Calculated properties

According to transition-state theory on rev-vdW-DF2//r²SCAN+rVV10, the reaction [C5H7O2]* + MoCl5 → Cl* + [C5H7O2]MoCl4* at a full inhibitor layer of acetylacetone (enol) (bound by Hacac + OH* → C5H7O2* + H2O; 3.6 per nm²), less one molecule per cell, on amorphous Al₂O₃ with 7.2×10¹⁴ OH/cm² (A = 1.11 nm², P = 10 Pa) (remark: not checked against measurements; an unconfirmed saddle; one patch of a glass that a learned potential made; the product can fall back, so it assumes a further step that takes 1 s; the slab has a lower form; with estimated vibrations) has a log10 of the net rate per site in s⁻¹ at 250 °C, for this reaction in the absence of competing ones of -16.9, a log10 of the net rate per site in s⁻¹ at 400 °C, for this reaction in the absence of competing ones of -16.6 and a log10 of the net rate per site in s⁻¹ at 550 °C, for this reaction in the absence of competing ones of -16.4.

At the rev-vdW-DF2 level, the sublimation 1/2 Al2(C7H13N2)2(Me)4(s) → AlC9H19N2(g) (C7H13N2 has SMILES CC(C)[N-]C1=NCCC1) (molecular solid, P21/c, 2 f.u. per primitive cell) (remark: this method missed its lab check on differences between like compounds; probably too high, as the crystal has no thermal expansion or disorder) shows a S_gas − S_solid at 298 K and 1 bar of 262 J/(mol K).

At the r²SCAN level, InAs (F-43m) with Sn on 3.12% of the In sites (5.6×10²⁰ cm⁻³) (periodic array of neutral dopants, at the undoped r2SCAN+rVV10 lattice, no spin-orbit coupling) (remark: the same calculation in HSE06 missed its lab check; the sampled k-points may miss some valleys) shows an optical m* for n-type carriers of 0.248 m_e and a bare plasma frequency ωp of 1.76 eV.

According to r²SCAN-D4//ωB97X-D3(BJ), the gas-phase dissociative electron attachment e⁻ + SiCpH → SiH + Cp⁻ (remark: not checked against measurements) has a thermodynamic threshold energy at 0 K of 1.33 eV.

At the ωB97X-D3(BJ) level, gaseous WOCl4(OMe2)⁻ (doublet, anion of: tetrachloro(dimethyl ether)oxotungsten) shows a θ_max(Cl–W–O) of 100 deg and a θ(O–W–O) of 179 deg.

According to ωB97M-V//r²SCAN+rVV10 with a CCSD(T) cluster correction, the reaction OH* + MeSH → SMe* + H2O (MeSH = methanethiol) on amorphous SiO₂ with 4.1×10¹⁴ OH/cm² (1.45 nm² supercell) (remark: not checked against measurements; one patch of a glass that a learned potential made; the reference surface relaxed to a lower form; the slab has a lower form) has a reaction energy from the separated reactants to the adsorbed products of 0.38 eV, a net reaction energy with reactants and products at infinite separation of 0.79 eV and a desorption energy of the gaseous by-product of 0.40 eV.

At the r²SCAN+rVV10 level, (Ca, Nb)-codoped w-GaN with Ca on 4.17% and Nb on 2.08% of cation sites (stress-free, Ga₄₅Ca₂NbN₄₈ SQS supercell, one configuration) shows a volume per cation of 23.18 Å^3, a c/a ratio of 1.622 and a mean internal coordinate u of 0.3777.

At the HSE06-D3//r²SCAN+rVV10 level, N₂H₄ adsorbate on a clean AlN(10-10) substrate (undissociated, 1.08 molecules/nm²) (remark: not checked against measurements) shows an energy of adsorption, negative when adsorption is favorable of -2.66 eV.

At the HSE06 on r²SCAN geometries level, Si-doped In₂O₃ (Ia-3, 9.5×10²⁰ cm⁻³, 3.12% of In sites substituted) (neutral dopants periodically arranged on sites of symmetry -3 with 6-fold oxygen coordination, undoped lattice constants from r2SCAN, SOC omitted) (remark: not checked against measurements; another form is close in energy, and other methods may prefer it) shows an EF − EC (undoped host with the same number of electrons in jellium) of 1.230 eV.

According to rev-vdW-DF2, surface-bound WF₄ on silicon-terminated tetragonal WSi₂(112) (remark: some starts fell apart, so it may be short-lived) has a ΔZPVE on adsorption of 0.01 eV, a total net Bader charge summed over the adsorbate atoms of -0.82 e, a work function change upon adsorption at one adsorbate per 1.24 nm² of 0.29 eV and a highest harmonic wavenumber of the adsorbate of 634 1/cm.

According to rev-vdW-DF2, the reaction Zr(N(CH3)2)(Cp)* → Zr(N(CH3)2)* + (Cp)* on Si-terminated ZrSi2(021) (axes c < a < b) (remark: this method puts whole depositions too far uphill) has a ΔrE for separately adsorbed species of 1.09 eV.

At the HSE06 ΔSCF on r²SCAN+rVV10 geometries level, a surface O atom (bonded to Ga and In, and to Zn of the adsorbate; 0.3 Å below the adsorbate-free surface's top heavy atom) beside the adsorbed product of the step O-H* + O-ZnEt* → (O)2Zn* + C2H6 (earlier: ZnEt2 binds at O-H and loses Et as C2H6) on a-InGaZnO₄ with OH coverage of 6.9 nm⁻² (θ = 0.86 nm⁻²) (remark: its lab check passed, but had no case like this; one small patch, and a learned potential made the glass; the surface is metastable, as it has a lower form; the product may have lower forms) shows an O 1s core ionization energy (relative to the vacuum level of the surface with no adsorbate, calibrated using one experimental peak) of 535.39 eV and an O 1s binding energy shift relative to the substrate peak of 0.85 eV.

According to rev-vdW-DF2//r²SCAN+rVV10, the reaction BuSH → SBu* + H* (by S-H scission; BuSH = butanethiol) on OH-terminated wz-CoO(0001), 5.7 bridge-bonded OH per nm², a model for cobalt's native oxide (1.40 nm² supercell) (remark: r2SCAN+rVV10 missed its lab check on barriers; a lower path may exist; an unconfirmed saddle; includes a rearrangement of the surface; this method nearly closes the oxide's gap) has a transition-state energy relative to the adsorbed state of 0.34 eV.

According to RPBE + transition-state theory with r²SCAN vibrations, orthorhombic TiSi₂ (titanium disilicide) (space group #63) (Ti-rich by 0.2 at.%) (remark: the same calculation in r2SCAN missed its lab check on diffusion in compounds; leaves out a mechanism that could be faster; a lower path may exist) has an Arrhenius activation energy of the c-axis mass-transport diffusion coefficient of complete formula units (not a tracer coefficient) at 300 °C of 4.56 eV, a log10[Df.u. (cm² s⁻¹)] for net mass transport, not tracer diffusion, at 100 °C, ∥ c of -58.1, a log10[Df.u. (cm² s⁻¹)] for net mass transport, not tracer diffusion, at 300 °C, ∥ c of -36.7 and a log10[Df.u. (cm² s⁻¹)] for net mass transport, not tracer diffusion, at 400 °C, ∥ c of -30.8.

At the ωB97M-V//ωB97X-D3(BJ) level, the gas-phase dissociation Rh(acac)(CO)⁻ → Rh(CO) + acac⁻ (acac: acetylacetonato) (remark: not checked against measurements) shows a D(0 K) of 2.04 eV.

According to HSE06 ΔSCF on r²SCAN+rVV10 geometries, a surface Si atom (bonded to Cl and 2 Si, and to O of the adsorbate; 1.9 Å below the adsorbate-free surface's top heavy atom) beside reacted butanal (inserted into a surface Si-Si bond) on Si(100)-(2×1) with the dangling bond of every dimer atom saturated by one Cl (θ = 0.85 nm⁻²) (remark: other products may be lower) has a Si 2p3/2 core ionization energy (relative to the vacuum level of the surface with no adsorbate, calibrated using one experimental peak) of 106.53 eV and a Si 2p3/2 binding energy shift relative to the substrate peak of 1.46 eV.

According to PBEsol ΔSCF on r²SCAN+rVV10 geometries, a C atom (in C3H8N; bonded to 3 H and N) of the adsorbed product of the step Hf(NEtMe)4 → Hf(NEtMe)3* + NEtMe* on bare m-ZrO₂(-111) surface (θ = 0.75 nm⁻²) (remark: its lab check passed, but had no case like this; the product may have lower forms) has a C 1s core ionization energy (relative to the vacuum level of the surface with no adsorbate, calibrated using one experimental peak) of 290.07 eV.

At the PBE0-D3(BJ)/SMD//B3LYP-D4 level, Si–Si bond rupture in aqueous medium with F⁻ as the etching species (silicon represented by the cluster Si(OH)₃–SiH₃) (4 additional explicit H₂O, etchant at 1 mol L⁻¹, associative reaction path) (remark: this method missed its lab check; the change with temperature is unreliable) shows a log10 of the per-bond transition state theory rate in s⁻¹ at 80 °C in 1 M etchant of 4.5.

According to r²SCAN, an unsupported (100) film with a thickness of 0.63 nm, made of cubic Mo (molybdenum) (space group #229) (4-atomic-layer slab, ordered H adsorption on the top side at a coverage of 10.1 × 10¹⁴ atoms/cm²) has a relaxed interlayer distance between layers 1 and 2 from the top of 1.432 angstrom, a relaxed interlayer distance between layers 2 and 3 from the top of 1.667 angstrom and a relaxed interlayer distance between layers 3 and 4 from the top of 1.361 angstrom.

According to LAK on r²SCAN geometries, an O atom (bonded to 2 In and 1 Ga at 1.98 to 2.10 Å) in amorphous indium gallium zinc oxide with an atomic ratio of In:Ga:Zn = 2:2:1 (defect-free, melt-quenched sample 2) (remark: such values missed their lab check; a learned potential made the glass) has a ¹⁷O quadrupolar coupling constant C_Q of 5.32 MHz.

At the scalar-relativistic MP2 level, an isolated pair of neutral Si and S atoms (lowest electronic state found, relative to the separate atoms) (remark: not checked against measurements) shows a pair potential V(r) at r = 1 Å of 60.37 eV, a pair potential V(r) at r = 1.1 Å of 38.79 eV, a pair potential V(r) at r = 1.2 Å of 22.92 eV, a pair potential V(r) at r = 1.3 Å of 11.76 eV, a pair potential V(r) at r = 1.4 Å of 4.267 eV and a pair potential V(r) at r = 1.5 Å of -0.557 eV.

According to r²SCAN, ordered C-for-Ga substitution (1 per 8 Ga sites) in GaAs (gallium monoarsenide) (space group #216) (charge-neutral Ga₇CAs₈ cell with F-43m symmetry, sheared on the (111) plane in the [11-2] direction, remaining stresses relaxed to zero) has a true shear stress τ at γ = 1.4% of 0.49 GPa, a true shear stress τ at γ = 3.5% of 1.19 GPa, a true shear stress τ at γ = 7% of 2.24 GPa, a true shear stress τ at γ = 10.5% of 3.12 GPa, a true shear stress τ at γ = 14% of 3.85 GPa and a true shear stress τ at γ = 17.5% of 4.45 GPa.

At the r²SCAN + Boltzmann transport with electron-phonon scattering level, AuCu3-type YIn₃ (remark: this method missed its lab check on Hall coefficients for a constant mean free path) shows an ordinary Hall coefficient for ωcτ ≪ 1 at 295 K (RH < 0 for electrons) of -3.39 ×10⁻¹⁰ m³/C and a phonon-limited Hall mobility μH at 295 K of 25 cm²/Vs.

According to B3LYP-D4/C-PCM, the first transition state in the aqueous cleavage of the Al-O bond of AlF2(H2O)-OAl(OH)2(H2O) (a cluster model of Al2O3) by H3PO4 (3 further explicit waters, etchant at 1 mol/L, a path on which the metal first binds the new group; at this point: Al-O forms) has an Al(central)–O(leaving) bond length of 1.804 angstrom, a modulus of the imaginary frequency ωi of 134 1/cm, a length of the forming Al–O bond of 2.576 angstrom and an angle between the incoming and leaving groups at the reaction center of 69 deg.